First-principles data

Within PET-MAD-S 1.6 (machine-learned potential), orthorhombic K2PtSeS [Pmmn] (2/2 SL) is found to have a volume of 25.7 Å³ per atom.
monoclinic ordered In0.5Ga0.25Al0.25As0.5P0.5 [Pm] (4/4 SL) was studied in PBEsol, where its volume equals 24.0 Å³ per atom.
Within revTPSS, hexagonal ordered Ti2PI0.5Br0.5 [P-6m2] (2/2 SL) is found to have a density of states within about 0.4 eV of the Fermi level of 0.492 states/eV per atom.
Within PBEsol, Li2SrTaNbO7 [P4/mmm] (2 + 2 superlattice) is found to have a formation energy of -2.84 eV per atom.
Within r2SCAN, a 2D sheet of PtS2 (platinum disulfide) (bilayer, parallel stacking, S over Pt) is found to have an electron affinity of 4.81 eV.
monoclinic ordered Sn0.5Ge0.5Se0.5S0.5 [Pm] (2/2 SL) was studied in PBE, where its volume equals 24.4 Å³ per atom.
hexagonal BaLaAl2Si2 [P6mm] (1/1 SL) was studied in PW91, where its density of states within about 0.4 eV of the Fermi level equals 0.541 states/eV per atom.
monoclinic ordered Cd0.75Zn0.25S0.5Se0.5 [Pm] was studied in PET-OMAD-S+D3(BJ) (machine-learned potential), where its volume equals 24.1 Å³ per atom.
A sheet of PtSe2 (two layers, parallel, Se over a deeper Se) was studied in PBE, where its ionization potential equals 4.71 eV.
tetragonal ordered AgAl0.5In0.5Te2 [I-4] (1/1 SL) was studied in MACE-MPA-0 (machine-learned potential), where its elastic Debye temperature equals 160.0 K.
MoTeSe [P63mc] was studied in rev-vdW-DF2, where its density equals 7.310 g/cm³, its mean distance to the nearest neighbour equals 2.612 Å, its lattice constant a equals 3.424 Å, its lattice constant c equals 13.53 Å and its mean distance from Mo to its 6 nearest neighbours equals 2.642 Å.
Within PBEsol, triclinic HfGeZr2O8 [P1] (2/2 SL) is found to have a mean electron effective mass of 1.61 electron masses.
A 2D sheet of Sc2SeTe2 (bilayer, parallel stacking, Te over Se) was studied in PBE+D3(BJ), where its binding energy of the two layers equals 0.272 J/m².
Within LDA, a sheet of PtTe (two layers, turned 180°, Te over Pt) is found to have a density of states within about 0.2 eV of the Fermi level of 0.515 states/eV per atom and a binding energy of the two layers of 0.613 J/m².
orthorhombic ordered Ta0.5Nb0.5N [Imm2] (3/3 SL) was studied in LDA, where its mean electron effective mass equals 0.48 electron masses.
RuCoNi [P3m1] was studied in LDA, where its calculated band gap equals 0.00 eV.